SnAu<sub>3</sub>Ba [I4mm, tetragonal]; r2SCAN; absorption of a small sphere in water (400 to 700 nm) 25 μm²/μm³; absorption of a small sphere in water (700 to 1350 nm) 4.5 μm²/μm³
Al<sub>8</sub>Cu<sub>4</sub>Tb [I4/mmm, tetragonal]; r2SCAN; shear modulus 73.4 GPa; Young's modulus 181 GPa; Poisson ratio 0.24; density 5.37 g/cm³; hydrostatic bulk modulus 114 GPa; universal anisotropy index 0.03